DFT results

| Compound | Symmetry | Case | experiment | Method | Result |
|---|---|---|---|---|---|
| MgSeTeZn | No. 160 | - | - | SevenNet-l3i5 (machine-learned potential) | volume per atom 28.5 Å3/atom |
| γ′-AlNi3 | - | under uniaxial strain of -1% in the [001] direction | unstrained AlNi3 (L12, Pm-3m): saturation moment per atom = 0.0575 μB | vdW-DF2 | magnetic moment 0.17 μB per atom |
| Ni-In compound NiIn2 | No. 225 | (001) biaxial strain, ε = +2% | - | HSE | calculated bandgap 0.00 eV |
| Rh-Pt compound RhPt | No. 123 | - | - | r2SCAN+rVV10 | volume per atom 14.3 Å3/atom |